{"formula": "L10 MnPd", "sg": "No. 123", "case": "-0.5% biaxial strain in the (001) plane", "xc": "HSE06", "theoretical VBM–CBM gap [eV]": 0.00}
{"formula": "rock-salt MgSe", "sg": "Fm-3m", "xc": "LDA", "atomic volume [Å3/atom]": 20.1}
{"formula": "MoIr2Cu", "sg": "No. 139", "xc": "optB86b-vdW", "atomic volume [Å3/atom]": 14.0}
{"formula": "TaZr3C4", "sg": "Pm-3m", "xc": "HSE06", "theoretical VBM–CBM gap [eV]": 0.00}